First-principles data

Formula, Space group, Case, Theory, Remark, Result
ordered CuCd0.5Zn0.5O2, "P4/mmm, No. 123", -, DFT (PBE), -, D(E) averaged from about 0.2 eV below to about 0.2 eV above EF 0.517 states/eV per atom
SnWS4, -, ultrathin sheet, DFT (PBE), -, D(E) averaged from about 0.2 eV below to about 0.2 eV above EF 0.285 states/eV per atom
Ti2CoAl3, "P4mm, No. 99", under an applied pressure of 2.5 GPa, DFT (PBEsol), -, D(E) averaged from about 0.2 eV below to about 0.2 eV above EF 0.780 states/eV per atom
WRu2, "Fd-3m, No. 227", lattice fixed to that of TaRu2, WC, -, D(E) averaged from about 0.2 eV below to about 0.2 eV above EF 1.392 states/eV per atom
ordered Co2Ge0.5Si0.5, "P-6m2, No. 187", -, DFT (LDA), -, D(E) averaged from about 0.2 eV below to about 0.2 eV above EF 1.071 states/eV per atom
RuGe, "P6_3/mmc, No. 194", initially NiAs-type, DFT (PBEsol), -, D(E) averaged from about 0.2 eV below to about 0.2 eV above EF 0.584 states/eV per atom; energy difference ΔE with respect to the P213 phase 181.5 meV atom⁻¹
FeCo2, "P-3m1, No. 164", -, MS2, -, D(E) averaged from about 0.2 eV below to about 0.2 eV above EF 0.684 states/eV per atom; average vF 3.904 10⁵ m/s; spin polarization near the Fermi level -53.23 %; max. atomic spin moment ms 2.576 μ_B
CaZrCd4Sb4, "P2/m, No. 10", under biaxial strain of -1.5% in the (001) plane, DFT (PBEsol), -, D(E) averaged from about 0.2 eV below to about 0.2 eV above EF 0.390 states/eV per atom; strain energy 3.064 meV atom⁻¹; mean in-plane stress σ∥ (positive = tensile) -1.105 GPa
δ-NbN, -, -, DFT (r2SCAN), -, D(E) averaged from about 0.2 eV below to about 0.2 eV above EF 0.460 states/eV per atom; average vF 8.559 10⁵ m/s
PtRuGeSi, "Pmc2_1, No. 26", -, DFT (r2SCAN), doubtful, D(E) averaged from about 0.2 eV below to about 0.2 eV above EF 0.077 states/eV per atom
beta-CoAl, -, +2% biaxial (001) strain at constant perpendicular cell length, WC, -, D(E) averaged from about 0.2 eV below to about 0.2 eV above EF 0.477 states/eV per atom; average vF 2.692 10⁵ m/s
HfNb2TaC4, "R3m, No. 160", -, DFT (PBEsol), -, D(E) averaged from about 0.2 eV below to about 0.2 eV above EF 0.299 states/eV per atom